With rev-vdW-DF2, we obtain for atomically adsorbed iodine on Cl-covered NiSi$_2$(111) (Si-terminated, initial Cl coverage 8.7 per nm²) (1.15 nm² cell) (remark: the surface itself rearranges; the layer rearranges into a higher form than its reference, and a lower one may exist) a d$_{min}$(I–Si), adsorbate I to surface Si of 2.47 Å.